Computed values

MnPt2Cu [I4/mmm] / DFT (r2SCAN) / colour CIELAB (L*) 79 / colour CIELAB (a*) 0.00 / colour CIELAB (b*) -1 / colour CIELAB (C*) 1
CrIrPd2 [P4/mmm] / DFT (r2SCAN) / colour CIELAB (L*) 85 / colour CIELAB (a*) 3 / colour CIELAB (b*) 3 / colour CIELAB (C*) 4
AlAg₄Mg₂Ba [R3̄m, #166] / DFT (r2SCAN) / colour CIELAB (L*) 81 / colour CIELAB (a*) 0.00 / colour CIELAB (b*) -9 / colour CIELAB (C*) 9
SnGaNb₆ [Amm2, #38] / DFT (r2SCAN) / colour CIELAB (L*) 79 / colour CIELAB (a*) 1 / colour CIELAB (b*) 3 / colour CIELAB (C*) 3
CaRuGe3 [I4mm] / DFT (r2SCAN) / colour CIELAB (L*) 79 / colour CIELAB (a*) 2 / colour CIELAB (b*) 8 / colour CIELAB (C*) 8
InNiMg₄ [Immm, #71] / DFT (r2SCAN) / colour CIELAB (L*) 89 / colour CIELAB (a*) 0.00 / colour CIELAB (b*) 0.00 / colour CIELAB (C*) 0.00
Al₂Au₂Sm [P4/nmm, #129] / DFT (r2SCAN) / colour CIELAB (L*) 75 / colour CIELAB (a*) 6 / colour CIELAB (b*) 6 / colour CIELAB (C*) 8
IrFe₃ [Immm, #71] / DFT (r2SCAN) / colour CIELAB (L*) 79 / colour CIELAB (a*) 1 / colour CIELAB (b*) 3 / colour CIELAB (C*) 3
InNi₂Sc [P6₃/mmc, #194] / DFT (r2SCAN) / colour CIELAB (L*) 73 / colour CIELAB (a*) 1 / colour CIELAB (b*) 1 / colour CIELAB (C*) 1
AlCo₉V₂ [P4/mmm, #123] / DFT (r2SCAN) / colour CIELAB (L*) 85 / colour CIELAB (a*) 1 / colour CIELAB (b*) 4 / colour CIELAB (C*) 4
Y2Mg [P4/mmm] / DFT (r2SCAN) / colour CIELAB (L*) 75 / colour CIELAB (a*) 0.00 / colour CIELAB (b*) -6 / colour CIELAB (C*) 6
SnPd₂IrSc₄ [R3̄m, #166] / DFT (r2SCAN) / colour CIELAB (L*) 70 / colour CIELAB (a*) 7 / colour CIELAB (b*) 6 / colour CIELAB (C*) 9
AlRu₃Ge₂ [Cmmm, #65] / DFT (r2SCAN) / colour CIELAB (L*) 70 / colour CIELAB (a*) 0.00 / colour CIELAB (b*) -9 / colour CIELAB (C*) 9
AgIr₄Sc₅ [P4/mmm, #123] / DFT (r2SCAN) / colour CIELAB (L*) 77 / colour CIELAB (a*) 4 / colour CIELAB (b*) 21 / colour CIELAB (C*) 22
CuPd₈La₃ [R3m, #160] / DFT (r2SCAN) / colour CIELAB (L*) 77 / colour CIELAB (a*) -1 / colour CIELAB (b*) 2 / colour CIELAB (C*) 2
Os₃Re [P6₃/mmc, #194] / DFT (r2SCAN) / colour CIELAB (L*) 77 / colour CIELAB (a*) 1 / colour CIELAB (b*) -7 / colour CIELAB (C*) 7
NaCrAsO [Pmma] / DFT (r2SCAN) / colour CIELAB (L*) 62 / colour CIELAB (a*) 0.00 / colour CIELAB (b*) -4 / colour CIELAB (C*) 4
In₇AuBa₂ [P4̄m2, #115] / DFT (r2SCAN) / colour CIELAB (L*) 81 / colour CIELAB (a*) 1 / colour CIELAB (b*) -2 / colour CIELAB (C*) 2
Sn₂Y₆SbTe₃ [C2/m, #12] / r2SCAN+rVV10 / colour CIELAB (L*) 67 / colour CIELAB (a*) 0.00 / colour CIELAB (b*) 3 / colour CIELAB (C*) 3
NdRu2Si2 [I4/mmm] / DFT (r2SCAN) / colour CIELAB (L*) 75 / colour CIELAB (a*) -4 / colour CIELAB (b*) 11 / colour CIELAB (C*) 12
AlPd₂MgBa₂ [Ibam, #72] / r2SCAN+rVV10 / colour CIELAB (L*) 81 / colour CIELAB (a*) 3 / colour CIELAB (b*) 3 / colour CIELAB (C*) 4
AlAu₆Ge [I4/mmm, #139] / DFT (r2SCAN) / colour CIELAB (L*) 85 / colour CIELAB (a*) 0.00 / colour CIELAB (b*) 6 / colour CIELAB (C*) 6
NiCoNb₄ [I422, #97] / DFT (r2SCAN) / colour CIELAB (L*) 82 / colour CIELAB (a*) 1 / colour CIELAB (b*) 2 / colour CIELAB (C*) 3
InNi₃La₂Ge₄ [P4̄m2, #115] / DFT (r2SCAN) / colour CIELAB (L*) 75 / colour CIELAB (a*) -1 / colour CIELAB (b*) 2 / colour CIELAB (C*) 2
In₂Mg [C2/m, #12] / DFT (r2SCAN) / colour CIELAB (L*) 96 / colour CIELAB (a*) 0.00 / colour CIELAB (b*) 0.00 / colour CIELAB (C*) 0.00
ScCo2As2 [P4/nmm] / DFT (r2SCAN) / colour CIELAB (L*) 77 / colour CIELAB (a*) -2 / colour CIELAB (b*) 3 / colour CIELAB (C*) 4
Ta2WCu [P4/mmm] / DFT (r2SCAN) / colour CIELAB (L*) 78 / colour CIELAB (a*) 5 / colour CIELAB (b*) 1 / colour CIELAB (C*) 5
Sc4Ni3Al16 [P4/mmm] / DFT (r2SCAN) / colour CIELAB (L*) 80 / colour CIELAB (a*) -3 / colour CIELAB (b*) 0.00 / colour CIELAB (C*) 3
CuMgY₂ [Cmcm, #63] / DFT (r2SCAN) / colour CIELAB (L*) 77 / colour CIELAB (a*) 2 / colour CIELAB (b*) -2 / colour CIELAB (C*) 3
AgBa₂Sb₃ [Fmmm, #69] / r2SCAN+rVV10 / colour CIELAB (L*) 72 / colour CIELAB (a*) 1 / colour CIELAB (b*) -1 / colour CIELAB (C*) 1
GaNb₄B [P4/mcc, #124] / DFT (r2SCAN) / colour CIELAB (L*) 81 / colour CIELAB (a*) 1 / colour CIELAB (b*) 2 / colour CIELAB (C*) 2
Co₄Fe [I4/m, #87] / DFT (r2SCAN) / colour CIELAB (L*) 75 / colour CIELAB (a*) 1 / colour CIELAB (b*) -5 / colour CIELAB (C*) 5